Relaxed structures from a DFT study of an Al vacancy near the interface of pseudomorphic Al0.5Ga0.5N on GaN(0001)

They can include metastable forms and reference structures, such as a clean host or a free molecule. Learned potentials proposed many of the starting structures, and made any amorphous part.

A periodic cell (Al39Ga120N160, charge +4, net moment 1 μB), relaxed in r2SCAN:
319
Lattice="12.7344 0 0 0 11.0283 0 0 0 25.6158" pbc="T T T"
N 3.168 1.84 0.685
N 6.353 1.842 0.734
N 9.538 1.84 0.692
N 12.728 1.842 0.732
N 1.581 4.596 0.686
N 4.762 4.598 0.734
N 7.944 4.598 0.693
N 11.135 4.599 0.737
N 3.174 7.359 0.74
N 6.353 7.356 0.692
N 9.541 7.357 0.738
N 12.724 7.356 0.695
N 1.583 10.118 0.734
N 4.761 10.116 0.688
N 7.948 10.114 0.739
N 11.131 10.113 0.693
Ga 1.587 0.927 1.371
Ga 4.756 0.921 1.357
Ga 7.952 0.927 1.366
Ga 11.127 0.921 1.355
Ga 3.167 3.675 1.356
Ga 6.36 3.682 1.367
Ga 9.534 3.677 1.354
Ga 12.731 3.682 1.367
Ga 1.576 6.431 1.356
Ga 4.771 6.438 1.367
Ga 7.942 6.434 1.355
Ga 11.137 6.44 1.367
Ga 3.179 9.2 1.368
Ga 6.349 9.192 1.355
Ga 9.545 9.197 1.366
Ga 12.719 9.192 1.357
N 1.59 0.924 3.319
N 4.766 0.922 3.311
N 7.954 0.924 3.315
N 11.138 0.922 3.308
N -0.001 3.678 3.316
N 3.176 3.675 3.31
N 6.362 3.679 3.317
N 9.544 3.678 3.305
N 1.585 6.432 3.309
N 4.772 6.434 3.315
N 7.952 6.435 3.306
N 11.14 6.437 3.314
N 3.18 9.196 3.318
N 6.358 9.193 3.308
N 9.548 9.194 3.313
N 12.73 9.193 3.309
Ga 6.361 1.839 3.943
Ga 9.547 1.842 3.94
Ga 12.73 1.84 3.944
Ga 1.589 4.596 3.947
Ga 4.768 4.596 3.943
Ga 7.956 4.598 3.94
Ga 11.137 4.597 3.937
Ga 3.178 7.354 3.936
Ga 6.364 7.355 3.939
Ga 9.546 7.355 3.938
Ga 12.73 7.355 3.941
Ga 1.586 10.113 3.945
Ga 4.772 10.114 3.947
Ga 7.954 10.112 3.937
Ga 11.139 10.113 3.941
Ga 3.18 1.841 3.951
N 0.005 1.837 5.909
N 3.185 1.84 5.917
N 6.366 1.837 5.908
N 9.554 1.84 5.898
N 1.597 4.594 5.91
N 4.772 4.593 5.908
N 7.962 4.596 5.898
N 11.143 4.596 5.897
N 0.001 7.353 5.899
N 3.184 7.354 5.896
N 6.37 7.353 5.897
N 9.553 7.354 5.897
N 1.592 10.115 5.909
N 4.778 10.115 5.91
N 7.962 10.11 5.896
N 11.143 10.111 5.898
Ga 1.595 0.922 6.534
Ga 4.777 0.923 6.533
Ga 7.966 0.918 6.517
Ga 11.142 0.919 6.518
Ga 3.185 3.675 6.534
Ga 6.373 3.679 6.516
Ga 9.554 3.677 6.521
Ga 12.732 3.679 6.519
Ga 1.593 6.437 6.516
Ga 4.778 6.437 6.514
Ga 7.963 6.435 6.517
Ga 11.142 6.433 6.519
Ga 3.185 9.189 6.515
Ga 6.375 9.19 6.514
Ga 9.553 9.19 6.519
Ga 12.731 9.191 6.518
N 1.605 0.923 8.529
N 4.779 0.924 8.525
N 7.974 0.917 8.486
N 11.149 0.918 8.484
N 0.001 3.677 8.488
N 3.189 3.67 8.527
N 6.38 3.679 8.484
N 9.56 3.674 8.488
N 1.596 6.436 8.483
N 4.784 6.437 8.482
N 7.969 6.433 8.482
N 11.147 6.43 8.488
N 0 9.19 8.484
N 3.19 9.185 8.484
N 6.382 9.189 8.479
N 9.56 9.191 8.488
Ga 3.193 1.838 9.124
Ga 6.395 1.845 9.088
Ga 9.564 1.839 9.103
Ga 12.726 1.845 9.094
Ga 1.582 4.605 9.091
Ga 4.798 4.604 9.087
Ga 7.975 4.599 9.097
Ga 11.145 4.596 9.107
Ga 3.189 7.345 9.095
Ga 0.001 7.351 9.095
Ga 6.382 7.352 9.093
Ga 9.557 7.353 9.102
Ga 1.595 10.09 9.089
Ga 4.789 10.091 9.082
Ga 7.97 10.108 9.101
Ga 11.147 10.113 9.103
N 6.411 1.845 11.065
N 9.578 1.84 11.08
N 12.727 1.845 11.074
N 1.579 4.611 11.069
N 4.806 4.609 11.064
N 7.98 4.596 11.068
N 11.153 4.589 11.085
N 0.003 7.349 11.066
N 3.192 7.341 11.071
N 6.391 7.35 11.063
N 9.561 7.353 11.075
N 1.595 10.076 11.065
N 4.8 10.08 11.053
N 7.974 10.11 11.076
N 11.154 10.121 11.079
N 3.202 1.837 11.28
Ga 1.523 0.864 11.624
Ga 4.883 0.863 11.623
Ga 3.193 3.778 11.63
Ga 8.001 0.915 11.685
Ga 11.15 0.92 11.714
Ga 0.002 3.676 11.698
Ga 6.396 3.683 11.676
Ga 9.56 3.675 11.698
Ga 7.976 6.429 11.691
Ga 11.147 6.43 11.683
Ga 1.589 6.45 11.691
Ga 4.801 6.45 11.675
Ga 3.202 9.176 11.667
Ga 6.399 9.174 11.688
Ga 9.566 9.188 11.686
Ga 12.723 9.173 11.687
Al 3.217 1.837 13.52
N 1.631 0.906 13.646
N 6.413 3.693 13.649
N 4.824 6.45 13.646
N 3.239 9.201 13.634
N 4.796 0.887 13.657
N 8.027 0.94 13.659
N 11.169 0.917 13.727
N 0.051 3.674 13.69
N 3.166 3.682 13.667
N 9.533 3.655 13.681
N 1.57 6.418 13.677
N 7.943 6.412 13.671
N 11.182 6.444 13.651
N 6.357 9.171 13.671
N 9.602 9.213 13.656
N 12.708 9.167 13.667
Ga 6.406 1.844 14.22
Al 1.6 4.604 14.228
Ga 4.802 4.599 14.22
Al 7.978 4.599 14.241
Ga 11.145 4.595 14.248
Al 0 7.348 14.23
Ga 3.201 7.345 14.234
Al 6.391 7.351 14.226
Ga 9.561 7.354 14.248
Ga 1.609 10.088 14.206
Al 4.796 10.098 14.21
Ga 7.98 10.109 14.246
Al 11.159 10.11 14.246
Ga 0.075 1.828 14.276
Al 9.587 1.846 14.251
N 1.546 4.608 16.144
N 7.927 4.571 16.147
N 6.356 7.33 16.134
N 12.677 7.318 16.142
N 1.618 9.812 16.127
N 4.755 10.074 16.128
N 9.568 1.827 16.16
N 6.428 1.861 16.202
N 4.82 4.614 16.203
N 11.163 4.61 16.221
N 3.236 7.345 16.216
N 9.576 7.375 16.218
N 7.997 10.136 16.222
N 11.112 10.1 16.16
N 0.158 1.841 16.395
Al 8.024 0.92 16.786
Al 6.389 3.685 16.796
Ga 9.538 3.679 16.808
Al 12.718 3.795 16.837
Ga 7.967 6.421 16.796
Al 11.116 6.437 16.788
Ga 1.566 6.503 16.793
Al 4.821 6.464 16.78
Al 3.24 9.147 16.791
Ga 6.419 9.144 16.794
Al 9.547 9.185 16.793
Ga 12.668 9.154 16.794
Ga 5.089 0.729 16.87
Ga 11.106 0.874 16.861
Ga 3.168 4.036 16.882
N 1.389 1.545 17
N 1.456 1.359 18.259
N 4.708 0.907 18.705
N 7.961 0.947 18.675
N 3.143 3.71 18.735
N 6.388 3.704 18.679
N 12.725 3.764 18.701
N 1.543 6.436 18.749
N 4.811 6.461 18.671
N 11.141 6.466 18.678
N 3.212 9.216 18.674
N 6.313 9.185 18.744
N 9.566 9.22 18.684
N 12.662 9.166 18.748
N 11.049 0.898 18.785
N 9.495 3.664 18.76
N 7.91 6.424 18.75
Al 3.204 1.902 19.254
Al 7.942 4.611 19.344
Al 12.678 7.316 19.348
Al 6.362 7.361 19.345
Ga 7.952 10.122 19.349
Ga 6.386 1.877 19.361
Al 9.489 1.853 19.359
Ga 12.569 1.936 19.355
Al 1.542 4.63 19.37
Ga 4.818 4.63 19.369
Ga 11.085 4.64 19.365
Ga 3.202 7.312 19.354
Ga 9.528 7.372 19.35
Ga 1.573 9.792 19.423
Al 4.76 10.096 19.359
Al 11.093 10.107 19.369
N 3.097 1.812 21.117
N 9.485 1.826 21.231
N 1.536 4.587 21.226
N 7.899 4.581 21.222
N 6.31 7.34 21.22
N 12.679 7.338 21.221
N 4.72 10.099 21.217
N 11.083 10.092 21.235
N 0.008 1.864 21.26
N 6.365 1.861 21.287
N 4.784 4.617 21.293
N 11.148 4.622 21.3
N 3.199 7.379 21.288
N 9.561 7.378 21.295
N 1.602 10.13 21.27
N 7.968 10.136 21.29
Al 1.569 0.937 21.856
Ga 4.733 0.922 21.869
Al 7.938 0.924 21.892
Ga 11.095 0.916 21.893
Ga 3.148 3.674 21.871
Al 6.356 3.688 21.892
Ga 9.513 3.68 21.896
Al 12.714 3.696 21.888
Ga 1.562 6.441 21.899
Al 4.769 6.444 21.894
Ga 7.93 6.433 21.889
Al 11.12 6.443 21.895
Al 3.194 9.193 21.9
Ga 6.347 9.188 21.89
Al 9.526 9.195 21.892
Ga 12.671 9.178 21.91
N 1.612 0.944 23.732
N 4.713 0.908 23.805
N 7.973 0.946 23.767
N 11.093 0.907 23.826
N 0.019 3.699 23.76
N 3.131 3.651 23.806
N 6.385 3.701 23.765
N 9.498 3.663 23.832
N 1.543 6.418 23.83
N 7.907 6.419 23.829
N 4.793 6.458 23.767
N 11.164 6.461 23.77
N 3.201 9.217 23.764
N 6.313 9.177 23.826
N 9.568 9.218 23.769
N 12.686 9.177 23.832
Al 3.16 1.839 24.416
Ga 6.352 1.847 24.413
Al 9.527 1.843 24.422
Ga 12.725 1.846 24.412
Al 1.573 4.594 24.416
Ga 4.764 4.6 24.412
Al 7.938 4.6 24.424
Ga 11.131 4.604 24.417
Ga 3.175 7.358 24.422
Al 6.348 7.355 24.423
Ga 9.539 7.361 24.418
Al 12.715 7.352 24.428
Ga 1.582 10.123 24.416
Al 4.756 10.116 24.418
Ga 7.947 10.118 24.419
Al 11.118 10.114 24.425

A periodic cell (Al39Ga120N160, charge +2, net moment 1 μB), relaxed in r2SCAN:
319
Lattice="12.7344 0 0 0 11.0283 0 0 0 25.6158" pbc="T T T"
N 0.012 1.847 0.725
N 3.188 1.845 0.679
N 6.378 1.846 0.73
N 9.561 1.845 0.683
N 1.597 4.603 0.679
N 4.785 4.605 0.731
N 7.968 4.602 0.688
N 11.156 4.604 0.728
N 0.007 7.365 0.678
N 3.193 7.365 0.725
N 6.374 7.36 0.686
N 9.562 7.362 0.73
N 1.602 10.122 0.722
N 4.78 10.117 0.677
N 7.97 10.119 0.731
N 11.152 10.118 0.675
Ga 4.777 0.923 1.341
Ga 11.148 0.923 1.343
Ga 3.185 3.681 1.342
Ga 9.556 3.681 1.345
Ga 1.594 6.44 1.339
Ga 7.962 6.439 1.345
Ga 0.004 9.198 1.341
Ga 6.368 9.196 1.341
Ga 1.606 0.931 1.356
Ga 7.974 0.93 1.356
Ga 0.015 3.687 1.356
Ga 6.38 3.687 1.356
Ga 4.787 6.446 1.354
Ga 11.158 6.445 1.353
Ga 3.196 9.203 1.353
Ga 9.567 9.203 1.353
N 1.596 0.924 3.308
N 4.775 0.922 3.298
N 7.964 0.924 3.308
N 11.145 0.922 3.301
N 0.005 3.679 3.308
N 3.184 3.678 3.3
N 6.371 3.681 3.308
N 9.553 3.678 3.302
N 1.593 6.435 3.297
N 4.779 6.438 3.307
N 7.96 6.436 3.301
N 11.148 6.437 3.306
N 0.001 9.194 3.299
N 3.187 9.196 3.306
N 6.367 9.194 3.298
N 9.557 9.196 3.307
Ga 0.002 1.841 3.937
Ga 3.187 1.842 3.938
Ga 6.368 1.841 3.933
Ga 9.554 1.841 3.939
Ga 1.595 4.599 3.938
Ga 4.777 4.598 3.933
Ga 7.962 4.598 3.938
Ga 11.145 4.597 3.935
Ga 0.004 7.356 3.934
Ga 3.185 7.355 3.932
Ga 6.37 7.356 3.937
Ga 9.553 7.355 3.932
Ga 1.594 10.113 3.935
Ga 4.778 10.113 3.936
Ga 7.96 10.112 3.932
Ga 11.146 10.113 3.938
N 3.18 1.836 5.899
N 6.362 1.836 5.894
N 9.548 1.835 5.901
N 12.731 1.836 5.901
N 1.589 4.592 5.899
N 4.772 4.592 5.894
N 7.955 4.593 5.897
N 11.141 4.591 5.898
N 3.181 7.35 5.893
N 9.547 7.35 5.892
N 12.733 7.35 5.893
N 6.364 7.351 5.895
N 1.589 10.109 5.896
N 4.773 10.108 5.894
N 7.954 10.107 5.893
N 11.139 10.109 5.899
Ga 1.588 0.917 6.526
Ga 4.772 0.916 6.522
Ga 7.951 0.916 6.522
Ga 11.139 0.918 6.526
Ga 3.182 3.674 6.523
Ga 6.361 3.672 6.525
Ga 9.546 3.675 6.521
Ga 12.732 3.674 6.527
Ga 1.59 6.431 6.521
Ga 4.772 6.429 6.523
Ga 7.954 6.431 6.521
Ga 11.139 6.432 6.518
Ga 3.183 9.187 6.521
Ga 6.362 9.188 6.523
Ga 9.544 9.187 6.518
Ga 12.732 9.187 6.518
N 1.582 0.912 8.499
N 4.765 0.913 8.485
N 7.942 0.912 8.489
N 11.133 0.914 8.498
N 3.176 3.668 8.487
N 6.355 3.666 8.492
N 9.54 3.671 8.485
N 12.728 3.667 8.503
N 1.586 6.425 8.484
N 4.768 6.422 8.487
N 7.948 6.426 8.483
N 11.133 6.426 8.483
N 3.179 9.183 8.485
N 6.355 9.185 8.485
N 9.537 9.182 8.483
N 12.726 9.18 8.48
Ga 3.181 1.833 9.108
Ga 6.349 1.829 9.119
Ga 9.531 1.834 9.099
Ga 12.726 1.828 9.114
Ga 1.594 4.591 9.109
Ga 4.765 4.586 9.118
Ga 7.946 4.59 9.107
Ga 11.127 4.591 9.102
Ga 3.178 7.344 9.109
Ga 6.358 7.347 9.108
Ga 9.537 7.343 9.105
Ga 12.728 7.342 9.103
Ga 1.584 10.092 9.102
Ga 4.768 10.107 9.115
Ga 7.944 10.101 9.11
Ga 11.132 10.092 9.095
N 3.174 1.829 11.078
N 6.336 1.823 11.094
N 9.52 1.831 11.072
N 12.719 1.821 11.13
N 1.595 4.587 11.085
N 4.754 4.576 11.09
N 7.944 4.583 11.072
N 11.122 4.585 11.077
N 3.174 7.337 11.072
N 6.354 7.343 11.071
N 9.533 7.336 11.072
N 12.725 7.336 11.065
N 1.578 10.081 11.068
N 4.764 10.112 11.081
N 7.939 10.098 11.077
N 11.126 10.085 11.062
Ga 11.086 0.883 11.641
Ga 1.616 0.873 11.664
Ga 4.747 0.91 11.739
Ga 7.926 0.904 11.698
Ga 3.174 3.652 11.732
Ga 6.353 3.665 11.702
Ga 9.527 3.668 11.7
Ga 12.726 3.701 11.652
Ga 1.585 6.433 11.706
Ga 4.765 6.421 11.697
Ga 7.939 6.42 11.702
Ga 11.129 6.431 11.689
Ga 3.18 9.172 11.698
Ga 6.346 9.178 11.707
Ga 9.526 9.171 11.687
Ga 12.72 9.169 11.701
N 3.211 9.193 13.64
N 9.557 9.193 13.649
N 1.6 0.891 13.67
N 4.677 0.906 13.743
N 7.956 0.926 13.664
N 11.074 0.879 13.681
N 3.132 3.616 13.731
N 9.507 3.644 13.682
N 0.021 3.683 13.68
N 6.384 3.677 13.664
N 1.552 6.404 13.678
N 4.798 6.429 13.654
N 7.913 6.398 13.675
N 11.16 6.43 13.651
N 12.672 9.149 13.658
N 6.317 9.164 13.682
Ga 12.714 1.802 13.854
Al 9.51 1.832 14.236
Al 11.127 10.067 14.227
Al 3.096 1.805 14.34
Ga 6.326 1.829 14.278
Al 1.6 4.601 14.255
Ga 4.769 4.583 14.271
Al 7.94 4.584 14.255
Ga 11.115 4.589 14.255
Ga 3.186 7.348 14.266
Al 6.355 7.34 14.251
Ga 9.532 7.333 14.25
Al 12.722 7.337 14.253
Ga 1.576 10.047 14.33
Al 4.752 10.094 14.265
Ga 7.936 10.093 14.264
N 9.484 1.814 16.144
N 12.669 7.284 16.148
N 11.085 10.043 16.13
N 6.334 1.842 16.245
N 1.593 4.617 16.151
N 4.817 4.596 16.235
N 7.927 4.553 16.157
N 11.17 4.584 16.227
N 3.26 7.331 16.223
N 6.343 7.323 16.15
N 9.562 7.341 16.216
N 1.623 9.887 16.186
N 4.741 10.081 16.161
N 7.981 10.119 16.231
N 2.988 1.804 16.374
Al 7.888 0.904 16.798
Al 6.369 3.666 16.81
Ga 9.53 3.67 16.82
Al 4.804 6.427 16.802
Ga 7.938 6.41 16.804
Al 11.123 6.45 16.797
Ga 1.609 6.511 16.792
Al 9.514 9.136 16.791
Ga 0.021 9.167 16.777
Al 3.183 9.167 16.773
Ga 6.35 9.17 16.804
Ga 10.813 0.701 16.884
Ga 4.732 0.859 16.862
Ga 3.192 3.752 16.857
Al 0.053 3.999 16.895
N 1.712 1.509 17.044
N 1.754 1.141 18.434
N 8.025 0.949 18.681
N 11.148 0.919 18.724
N 0.055 3.742 18.696
N 6.424 3.706 18.698
N 4.838 6.475 18.692
N 11.187 6.465 18.686
N 3.26 9.223 18.673
N 9.605 9.223 18.677
N 12.716 9.194 18.739
N 4.79 0.911 18.792
N 3.193 3.725 18.787
N 9.536 3.669 18.763
N 1.575 6.442 18.75
N 7.942 6.423 18.759
N 6.358 9.182 18.76
Ga 1.639 10.12 19.208
Ga 0.054 1.883 19.273
Al 3.287 1.915 19.334
Al 7.966 4.609 19.346
Al 0.011 7.368 19.331
Ga 3.218 7.375 19.338
Al 6.384 7.366 19.343
Ga 9.566 7.367 19.345
Al 4.8 10.111 19.347
Ga 7.982 10.12 19.343
Al 11.164 10.091 19.342
Ga 6.415 1.86 19.356
Al 9.55 1.864 19.352
Al 1.633 4.642 19.368
Ga 4.832 4.643 19.363
Ga 11.138 4.632 19.365
N 3.166 1.84 21.198
N 9.54 1.831 21.221
N 0.065 1.87 21.22
N 1.574 4.599 21.232
N 7.944 4.588 21.228
N 6.351 7.347 21.227
N 12.715 7.354 21.214
N 4.765 10.104 21.225
N 11.122 10.11 21.211
N 1.646 10.179 21.194
N 6.424 1.873 21.302
N 4.831 4.633 21.307
N 11.191 4.629 21.297
N 3.231 7.391 21.288
N 9.6 7.386 21.292
N 8.01 10.142 21.291
Al 1.622 0.942 21.848
Ga 0.021 9.215 21.841
Al 3.202 9.221 21.843
Ga 4.789 0.926 21.87
Al 7.984 0.932 21.881
Ga 11.161 0.93 21.86
Al 0.026 3.695 21.862
Ga 3.196 3.694 21.878
Al 6.394 3.696 21.885
Ga 9.556 3.687 21.884
Ga 7.966 6.443 21.88
Ga 1.599 6.457 21.878
Al 4.798 6.459 21.88
Al 11.166 6.459 21.877
Ga 6.378 9.197 21.878
Al 9.571 9.208 21.874
N 1.641 0.955 23.735
N 0.05 3.703 23.747
N 3.224 9.231 23.737
N 4.753 0.915 23.817
N 11.13 0.916 23.806
N 8.012 0.952 23.764
N 3.163 3.669 23.821
N 6.418 3.711 23.769
N 9.532 3.668 23.827
N 1.57 6.428 23.822
N 7.94 6.426 23.827
N 4.823 6.471 23.765
N 11.194 6.468 23.76
N 6.347 9.184 23.826
N 9.603 9.225 23.759
N 12.721 9.19 23.796
Al 3.193 1.849 24.402
Al 9.565 1.848 24.407
Ga 0.023 1.853 24.398
Ga 6.387 1.853 24.402
Al 1.601 4.606 24.402
Ga 4.794 4.614 24.403
Al 7.97 4.606 24.413
Ga 11.165 4.61 24.399
Al 0.011 7.369 24.4
Ga 3.2 7.375 24.394
Al 6.377 7.364 24.41
Ga 9.57 7.368 24.402
Ga 1.61 10.13 24.392
Al 4.781 10.12 24.398
Ga 7.979 10.124 24.403
Al 11.158 10.121 24.396

A periodic cell (Al39Ga120N160, charge +1, net moment 2 μB), relaxed in r2SCAN:
319
Lattice="12.7344 0 0 0 11.0283 0 0 0 25.6158" pbc="T T T"
N 0.014 1.844 0.722
N 3.191 1.842 0.679
N 6.38 1.844 0.728
N 9.563 1.842 0.676
N 1.598 4.6 0.677
N 4.786 4.601 0.73
N 7.969 4.599 0.683
N 11.156 4.601 0.721
N 0.008 7.36 0.674
N 3.193 7.361 0.726
N 6.375 7.356 0.685
N 9.563 7.36 0.725
N 1.603 10.118 0.722
N 4.782 10.113 0.679
N 7.972 10.116 0.726
N 11.153 10.116 0.671
Ga 4.779 0.921 1.342
Ga 11.148 0.921 1.341
Ga 3.185 3.678 1.342
Ga 9.557 3.678 1.341
Ga 1.593 6.436 1.34
Ga 7.964 6.436 1.343
Ga 0.004 9.194 1.34
Ga 6.371 9.193 1.342
Ga 1.607 0.928 1.355
Ga 7.976 0.928 1.353
Ga 0.015 3.684 1.353
Ga 6.382 3.684 1.355
Ga 4.788 6.442 1.356
Ga 11.158 6.442 1.35
Ga 3.197 9.199 1.355
Ga 9.568 9.2 1.351
N 1.594 0.922 3.307
N 4.773 0.92 3.3
N 7.962 0.923 3.307
N 11.142 0.92 3.298
N 0.003 3.678 3.306
N 3.181 3.676 3.3
N 6.369 3.679 3.309
N 9.55 3.676 3.299
N 1.59 6.433 3.299
N 4.776 6.436 3.309
N 7.958 6.434 3.3
N 11.146 6.435 3.304
N -0.001 9.191 3.298
N 3.185 9.193 3.308
N 6.365 9.192 3.3
N 9.554 9.194 3.305
Ga -0.001 1.839 3.939
Ga 3.184 1.84 3.943
Ga 6.365 1.839 3.939
Ga 9.552 1.84 3.941
Ga 1.593 4.596 3.942
Ga 4.773 4.595 3.94
Ga 7.96 4.596 3.941
Ga 11.142 4.596 3.937
Ga 0.001 7.354 3.941
Ga 3.182 7.353 3.94
Ga 6.367 7.354 3.941
Ga 9.551 7.353 3.935
Ga 1.591 10.11 3.939
Ga 4.775 10.112 3.943
Ga 7.958 10.11 3.936
Ga 11.144 10.111 3.941
N 3.174 1.836 5.901
N 6.355 1.835 5.898
N 9.542 1.835 5.898
N 12.726 1.836 5.898
N 1.584 4.591 5.9
N 4.764 4.59 5.9
N 7.949 4.591 5.899
N 11.135 4.591 5.896
N 3.174 7.35 5.9
N 6.357 7.35 5.898
N 9.543 7.349 5.894
N 12.728 7.349 5.899
N 1.583 10.107 5.898
N 4.765 10.108 5.901
N 7.949 10.107 5.895
N 11.136 10.107 5.898
Ga 1.582 0.916 6.535
Ga 4.763 0.917 6.536
Ga 7.947 0.916 6.53
Ga 11.134 0.917 6.53
Ga 3.173 3.671 6.539
Ga 6.355 3.672 6.534
Ga 9.542 3.674 6.53
Ga 12.726 3.673 6.534
Ga 1.583 6.427 6.534
Ga 4.765 6.428 6.533
Ga 7.949 6.431 6.527
Ga 11.133 6.429 6.528
Ga 3.173 9.188 6.536
Ga 6.356 9.188 6.53
Ga 9.541 9.187 6.526
Ga 12.727 9.188 6.532
N 1.572 0.913 8.497
N 4.75 0.915 8.498
N 7.935 0.914 8.493
N 11.125 0.915 8.489
N 3.163 3.663 8.502
N 6.345 3.668 8.497
N 9.533 3.671 8.489
N 12.719 3.668 8.498
N 1.576 6.419 8.495
N 4.757 6.421 8.495
N 7.94 6.427 8.486
N 11.126 6.424 8.49
N 3.164 9.185 8.5
N 6.346 9.184 8.49
N 9.532 9.184 8.486
N 12.72 9.184 8.492
Ga 3.159 1.827 9.14
Ga 6.34 1.829 9.13
Ga 9.531 1.832 9.117
Ga 12.715 1.829 9.129
Ga 1.575 4.583 9.137
Ga 4.751 4.583 9.132
Ga 7.939 4.589 9.116
Ga 11.126 4.586 9.124
Ga 3.165 7.343 9.123
Ga 6.349 7.345 9.117
Ga 9.532 7.345 9.115
Ga 12.719 7.343 9.115
Ga 1.572 10.107 9.134
Ga 4.758 10.106 9.126
Ga 7.939 10.102 9.118
Ga 11.125 10.104 9.114
N 3.141 1.819 11.112
N 6.323 1.824 11.098
N 9.521 1.83 11.076
N 12.703 1.825 11.094
N 1.569 4.574 11.108
N 4.737 4.574 11.101
N 7.93 4.587 11.075
N 11.12 4.579 11.09
N 3.158 7.338 11.085
N 6.342 7.343 11.078
N 9.525 7.341 11.076
N 12.717 7.338 11.072
N 1.564 10.108 11.103
N 4.754 10.109 11.089
N 7.93 10.098 11.079
N 11.118 10.103 11.072
Ga 4.73 0.91 11.747
Ga 7.927 0.909 11.701
Ga 11.111 0.91 11.715
Ga 6.342 3.666 11.71
Ga 9.519 3.667 11.708
Ga 12.705 3.653 11.731
Ga 1.567 6.419 11.719
Ga 4.752 6.42 11.708
Ga 7.934 6.424 11.71
Ga 11.12 6.425 11.697
Ga 3.163 9.179 11.705
Ga 6.34 9.179 11.715
Ga 9.527 9.182 11.696
Ga 12.703 9.174 11.706
Ga 1.542 0.913 11.757
Ga 3.154 3.647 11.752
N 4.674 0.898 13.747
N 7.942 0.929 13.658
N 11.059 0.89 13.679
N 6.368 3.682 13.67
N 9.484 3.654 13.677
N 12.727 3.668 13.705
N 1.539 6.394 13.693
N 4.785 6.427 13.667
N 7.905 6.408 13.68
N 11.146 6.444 13.652
N 3.198 9.193 13.654
N 6.31 9.162 13.686
N 9.552 9.201 13.653
N 12.665 9.151 13.665
N 1.53 0.928 13.755
N 3.118 3.604 13.754
Al 9.503 1.835 14.245
Al 11.116 10.098 14.24
Al 3.088 1.784 14.346
Ga 6.33 1.83 14.279
Al 1.562 4.576 14.268
Ga 4.749 4.574 14.284
Al 7.929 4.591 14.258
Ga 11.099 4.597 14.257
Ga 3.167 7.338 14.272
Al 6.346 7.34 14.258
Ga 9.527 7.35 14.265
Al 12.708 7.339 14.253
Ga 1.556 10.078 14.265
Al 4.75 10.091 14.269
Ga 7.935 10.102 14.267
Ga 12.634 1.826 14.431
N 9.489 1.831 16.14
N 11.11 10.118 16.138
N 6.379 1.849 16.244
N 1.536 4.555 16.167
N 4.783 4.576 16.25
N 7.902 4.58 16.157
N 11.121 4.636 16.222
N 3.228 7.317 16.234
N 6.329 7.321 16.157
N 12.674 7.305 16.151
N 9.566 7.388 16.228
N 1.622 9.802 16.15
N 4.749 10.074 16.168
N 7.98 10.128 16.228
N 3.044 1.75 16.401
Ga 11.197 0.994 16.683
Al 7.968 0.916 16.794
Al 6.365 3.672 16.81
Ga 9.511 3.672 16.791
Al 12.68 3.77 16.774
Ga 1.571 6.446 16.797
Al 4.791 6.412 16.803
Ga 7.949 6.432 16.801
Al 11.117 6.452 16.794
Al 3.231 9.137 16.802
Ga 6.375 9.167 16.804
Al 9.554 9.216 16.787
Ga 12.684 9.168 16.788
Ga 4.828 0.855 16.858
Ga 3.147 3.716 16.87
N 2.051 0.942 17.062
N 1.834 1.028 18.464
N 0.057 3.711 18.643
N 8.035 0.946 18.684
N 11.179 0.93 18.677
N 6.425 3.705 18.7
N 9.535 3.669 18.749
N 4.836 6.468 18.695
N 11.192 6.468 18.686
N 3.263 9.213 18.686
N 9.612 9.229 18.679
N 12.728 9.196 18.742
N 4.812 0.904 18.791
N 3.187 3.71 18.8
N 1.572 6.43 18.755
N 7.946 6.425 18.761
N 6.364 9.178 18.762
Al 9.588 1.849 19.302
Ga 0.037 1.875 19.255
Al 3.312 1.909 19.347
Al 1.606 4.62 19.338
Al 7.976 4.606 19.335
Ga 11.151 4.618 19.326
Al 0.01 7.366 19.326
Ga 3.213 7.357 19.338
Al 6.388 7.361 19.339
Ga 9.573 7.375 19.331
Ga 1.645 10.105 19.259
Ga 7.994 10.122 19.334
Al 11.166 10.132 19.297
Ga 6.44 1.858 19.352
Ga 4.83 4.635 19.359
Al 4.811 10.107 19.351
N 3.18 1.832 21.207
N 9.555 1.825 21.196
N 0.087 1.862 21.214
N 1.573 4.591 21.217
N 7.949 4.585 21.223
N 6.354 7.342 21.227
N 12.72 7.351 21.212
N 4.769 10.098 21.23
N 11.131 10.111 21.19
N 1.653 10.164 21.224
N 6.433 1.869 21.302
N 4.833 4.628 21.307
N 11.201 4.622 21.276
N 3.234 7.382 21.29
N 9.604 7.384 21.287
N 8.015 10.139 21.289
Ga 11.17 0.926 21.841
Al 0.03 3.688 21.849
Ga 0.015 9.21 21.838
Al 1.632 0.936 21.852
Ga 4.803 0.92 21.872
Al 8.001 0.931 21.865
Ga 3.195 3.692 21.87
Al 6.4 3.692 21.879
Ga 9.566 3.678 21.86
Ga 1.599 6.446 21.867
Ga 7.974 6.439 21.87
Al 11.169 6.449 21.86
Al 4.802 6.453 21.877
Al 3.21 9.209 21.853
Ga 6.388 9.193 21.874
Al 9.582 9.207 21.858
N 1.647 0.95 23.739
N 0.054 3.698 23.74
N 3.23 9.224 23.745
N 9.61 9.222 23.75
N 4.76 0.91 23.821
N 8.02 0.95 23.755
N 11.136 0.913 23.797
N 3.165 3.665 23.818
N 6.422 3.707 23.766
N 9.536 3.664 23.813
N 1.573 6.422 23.818
N 7.943 6.423 23.823
N 4.827 6.466 23.765
N 11.197 6.462 23.75
N 6.352 9.18 23.825
N 12.722 9.185 23.796
Ga 0.026 1.849 24.392
Al 3.198 1.845 24.401
Ga 6.395 1.85 24.397
Al 9.571 1.845 24.396
Al 1.602 4.601 24.398
Ga 4.798 4.609 24.399
Al 7.976 4.602 24.404
Ga 11.166 4.605 24.388
Al 0.013 7.363 24.393
Ga 3.202 7.367 24.394
Al 6.382 7.36 24.407
Ga 9.575 7.365 24.392
Ga 1.613 10.123 24.391
Al 4.787 10.116 24.4
Ga 7.986 10.121 24.394
Al 11.161 10.119 24.39
